Computed values

According to B3LYP-D4/C-PCM with no outer waters, the [Hf(H2P2O7)(OH)2(H2O)4] species in an aqueous medium (capped trigonal prismatic, singlet, ligand bound by 1 phosphoryl O, protonated at phosphoryl O ×2; ligand, in any protonation state: pyrophosphate) has a highest harmonic wavenumber of 3844 cm-1. According to B3LYP-D4/C-PCM with no outer waters, the aqueous [Al(C6H15NO3)(H2O)5]³⁺ ion (octahedral, singlet, ligand bound by 1 alcohol O, protonated at alcohol O ×2 and amine N; ligand, in any protonation state: triethanolamine) has a highest harmonic wavenumber of 3815 cm-1. At the B3LYP-D4/C-PCM with no outer waters level, the [Zr(C9H6NO)(OH)3(H2O)] species in an aqueous medium (distorted octahedral, singlet, ligand bound by 1 phenolic O and 1 ring N; ligand, in any protonation state: 8-hydroxyquinolinate) shows a highest harmonic wavenumber of 3852 cm-1. According to B3LYP-D4/C-PCM with no outer waters, the [Al(C9H6NO)(H2O)4]2+ cation in aqueous media (octahedral, singlet, ligand bound by 1 phenolic O and 1 ring N; ligand, in any protonation state: 8-hydroxyquinolinate) has a highest harmonic wavenumber of 3813 cm-1. According to B3LYP-D4/C-PCM with no outer waters, the aqueous [Ca(C4H5O6)(H2O)7]⁺ ion (square antiprismatic, singlet, ligand bound by 1 carboxyl O, protonated at alcohol O ×2 and carboxyl O; ligand, in any protonation state: L-tartrate) has a highest harmonic wavenumber of 3849 cm-1. According to B3LYP-D4/C-PCM with no outer waters, the [Ga(C2H4NO2)3] species in an aqueous medium (octahedral, singlet, ligand bound by 3 amine N and 3 carboxyl O; ligand, in any protonation state: glycinate) has a highest harmonic wavenumber of 3546 cm-1. According to B3LYP-D4/C-PCM with no outer waters, aqueous [TiF3(OH)2]²⁻ (trigonal bipyramidal, doublet) has a highest harmonic wavenumber of 3789 cm-1. At the B3LYP-D4/C-PCM with no outer waters level, [NiCl4(H2O)2]- in aqueous media (octahedral, one unpaired electron) shows a highest harmonic wavenumber of 3807 cm-1.